First-principles data

r²SCAN predicts that pyrochlore Tl2Rh2O7 has a volume of 12 Å³ per atom.

r²SCAN gives Hf2TaSb2 [I4/mmm] a volume of 22 Å³ per atom.